DFT results

the gas-phase protolysis Hf(CH3O)3F + CH3OH → Hf(CH3O)4 + HF | ωB97X-D3(BJ) | Hf-F distance (reacting bond in the first reactant) 1.94 Å | Hf-F Mayer bond order (reacting bond in the first reactant) 0.91 | Hirshfeld charge on the Hf in the first reactant 0.91 e | H-O distance (reacting bond in the second reactant) 0.96 Å | H-O Mayer bond order (reacting bond in the second reactant) 0.98